* β1-PdZn: r2SCAN + spin-orbit coupling (remark: not checked against measurements) product ρλ of resistivity and mean free path (constant mean free path, along a) 14.7 ×10⁻¹⁶ Ω m², product ρλ of resistivity and mean free path (constant mean free path, along c) 7.29 ×10⁻¹⁶ Ω m², product ρλ of resistivity and mean free path (constant mean free path, averaged over directions) 11.0 ×10⁻¹⁶ Ω m²
* BLaPt$_{2}$ (space group P6$_{2}$22), r2SCAN-optimized geometry: HSE06 product ρλ of resistivity and mean free path (constant mean free path, along a) 36.9 ×10⁻¹⁶ Ω m², product ρλ of resistivity and mean free path (constant mean free path, along c) 25.5 ×10⁻¹⁶ Ω m², product ρλ of resistivity and mean free path (constant mean free path, from the conductivity's mean over directions) 32.1 ×10⁻¹⁶ Ω m²